According to r2SCAN+rVV10, BaUTe4 [C2/m] has a μ_0M_s of 0.13 T and a spin polarization at EF of 83 %. According to HSE06, BiGa2RuO8 [Cmmm] has a max abs(m) in Ru atomic spheres of 0.60 μ_B. According to r2SCAN+U, KTl2CeCl6 [P21/c] has a volume per atom of 33.0 Å³ per atom. At the r2SCAN level, Ta2Co2In [P4/mbm] shows a D(EF) of 0.28 per eV per atom. According to r2SCAN, BaZnGa [P-6m2] has a heat of formation of -0.37 eV/atom. At the r2SCAN+U level, CrWO4 [P2_1/c] shows a bulk modulus divided by modulus of rigidity of 2.09, a longitudinal sound velocity vL of 7.13 km s⁻¹, a vt of 3.85 km s⁻¹, a vm of 4.30 km s⁻¹, a Debye temperature TD of 581 K and a minimum phonon thermal conductivity of 1.7 W m-1 K-1. According to r2SCAN, Ba2Pt6InGe [C2/m] (remark: metallic, and in good metals electrons carry most of the heat) has a bulk modulus divided by modulus of rigidity of 2.88, a longitudinal sound velocity vL of 3.43 km s⁻¹, a vt of 1.67 km s⁻¹, a vm of 1.88 km s⁻¹, a Debye temperature TD of 197 K and a minimum phonon thermal conductivity of 0.47 W m-1 K-1. According to r2SCAN+U, K6Cu2O5 [C2/m] has a calculated bandgap energy of 1.34 eV.